MACE-MPA-0 (machine-learned potential) run on TiCo6Al5 (Cmmm), point defect Co_Al^× (site 1 of 3), 36-atom cell, from the pure elements finished: defect formation enthalpy ΔH_f = 1.82 eV
LDA run on Ir4Rh5 (I4/mmm) finished: density of states N(E) averaged over approximately E_F ± 0.2 eV = 1.055 states/eV per atom
GGA-PBEsol run on AgIn5, film with its surfaces parallel to the (010) planes, about 13 Å thick finished: calculated band-gap energy = 0.00 eV
rev-vdW-DF2 run on stibnite Sb2S3 (Pnma), free-standing 2D crystal, 1 layer finished: cleaving energy = 0.51 J m⁻²
GGA-PBEsol run on Fe8Zn (I4/mmm) finished: volume = 11.1 A^3/atom
r²SCAN run on CaAgZn4 (F-43m), point defect Ca_Ag^×, 24-atom cell, from the pure elements (remark: doubtful) finished: defect formation enthalpy ΔH_f = -0.45 eV
LDA run on MgGa6Al (P4/mmm) finished: formation energy per atom = -0.03 eV/atom
SOGGA run on Sc8C3O (R-3m), neutral Sc vacancy (next to 2 C and 1 O), 48-atom cell finished: density of states N(E) averaged over approximately E_F ± 0.4 eV = 0.733 states/eV per atom
r²SCAN run on HfZrCTe (P-3m1) finished: lattice parameter a = 3.540 Å, unit cell dimension c = 13.19 Å
PET-OMat-S (machine-learned potential) run on TiTe4 (P4/mcc) finished: G_VRH = 20.57 GPa, Young's modulus E in the Hill approximation = 50.20 GPa, elastic modulus C11 = 75.82 GPa, elastic modulus C12 = 8.47 GPa, elastic modulus C13 = 13.31 GPa, elastic modulus C33 = 50.49 GPa
HSEsol run on Cu2GeS2Te (Imm2), (100) surface, 3.9 Å film finished: ionisation energy = 5.50 eV
HSE06 run on heterogenite-3R (HCoO2) (remark: doubtful: it includes the strain energy of another functional's geometry) finished: formation energy per atom = -1.31 eV/atom
HSE12s run on Ti2Ta4Nb (P-1), (010) surface, 18.3 Å film finished: E_vac − E_F = 4.02 eV
PET-MAD-S 1.6+D3(BJ) (machine-learned potential) run on ordered In0.25Ga0.75SeTe (P1) finished: G_VRH = 16.92 GPa, Young's modulus E in the Hill approximation = 43.27 GPa, highest phonon frequency at q = 0 for the cell used in the calculation = 242.2 cm⁻¹, Poisson's ratio (Hill) = 0.279, polycrystalline P-wave velocity = 3.110 km s⁻¹, transverse sound velocity v_t of the polycrystalline aggregate = 1.722 km s⁻¹
SevenNet-0 (machine-learned potential) run on CaPb2Te3 (Immm) finished: softest optical mode frequency at q = 0 (negative if unstable) = 37.52 cm⁻¹
HSE06+D3(BJ) run on HfTaSe (P4/nmm), Nb substituting for Ta, 1 in 8 finished: density of states N(E) averaged over approximately E_F ± 0.4 eV = 0.390 states/eV per atom
SevenNet-l3i5 (machine-learned potential) run on Ta2NbMo5 (I4/mmm) finished: bulk modulus B = 244 GPa
v2-sregTM run on ZrInAl2 (I-4m2), neutral Zr vacancy, 36-atom cell finished: density of states N(E) averaged over approximately E_F ± 0.4 eV = 0.388 states/eV per atom
r²SCAN run on Ba3Pd4Zn4 (I-43m) finished: density of states N(E) averaged over approximately E_F ± 0.4 eV = 0.534 states/eV per atom
HSE06 run on In2S3 (Imm2), (110) surface, 11.2 Å film finished: specific surface energy = 0.38 J m⁻²
HISS run on BeHg2Te3 (Cmc21), (100) surface, 13.1 Å film finished: calculated smallest direct gap = 2.095 eV
PET-OMat-S (machine-learned potential) run on Mg2AgGaSe4 (I-42m) finished: elastic modulus C44 = 22.27 GPa, Poisson's ratio (Hill) = 0.350, polycrystalline P-wave velocity = 3.966 km s⁻¹, transverse sound velocity v_t of the polycrystalline aggregate = 1.907 km s⁻¹, θ_D from elastic constants = 214.6 K
r²SCAN run on CaNb2Ru3 (P4/mmm), point defect Zr_Nb, 1 in 8 finished: density of states N(E) averaged over approximately E_F ± 0.4 eV = 0.432 states/eV per atom
r²SCAN run on MgZn2N2 (P-3m1), (10-11) surface, 7.7 Å film finished: E_vac − E_CBM = 3.32 eV
HSE06 run on Pd3Ni3Ag2Sn4 (P2/m), point defect Va_Sn^× (site 2 of 2), 24-atom cell finished: density of states N(E) averaged over approximately E_F ± 0.4 eV = 0.353 states/eV per atom
GGA-PBEsol run on ZrTi2In5 (I4/mmm), point defect Va_In^× (next to 6 In, 4 Ti and 2 Zr), 32-atom cell finished: density of states N(E) averaged over approximately E_F ± 0.4 eV = 0.666 states/eV per atom
GGA-PBEsol run on Ba2PtNi (R3m), (11-20) surface, 4.3 Å film finished: net spin moment = 0.00 μB/atom
GGA-PBEsol run on RbEuAsS3 (P21/c), Na substituting for Rb, 1 in 4 finished: M_tot per cell = 28 Bohr magnetons, largest local spin magnetic moment μ_spin = 6.782 Bohr magnetons
TM run on 2H-TaSe2 (P63/mmc), Fe substituting for Ta, 1 in 8 (remark: doubtful: it includes the strain energy of another functional's geometry) finished: ΔE_sub = 1.58 eV
HSE12 run on Si2Te2I (P-1), free-standing 2D crystal, 4 layers finished: ionisation energy = 5.47 eV
OFR2 run on Mg15Si (P-6m2), neutral Mg vacancy (site 5 of 5), 48-atom cell finished: density of states N(E) averaged over approximately E_F ± 0.4 eV = 0.398 states/eV per atom
r²SCAN run on SrPtGa3 (Cmcm), (100) surface, 6.3 Å film finished: density of states N(E) averaged over approximately E_F ± 0.2 eV = 0.443 states/eV per atom